{"formula": "adsorbate-free Mo(110)", "case": "surface Mo atom (bonded to 10 Mo, and to Cl of the adsorbate; level with the adsorbate-free surface's top heavy atom; one of 6 alike) beside reacted SiHCl3 (split into SiH (on Mo) and 3 × Cl (on Mo)), coverage 0.89 × 10¹⁴ cm⁻²", "xc": "PBEsol ΔSCF on r²SCAN+rVV10 geometries", "remark": "its lab check passed, but had no case like this; other products may be lower", "Mo 3d5/2 core-level binding energy relative to EF (calibrated against one experimental peak) [eV]": 227.71, "Mo 3d5/2 BE shift from the substrate signal [eV]": -0.18}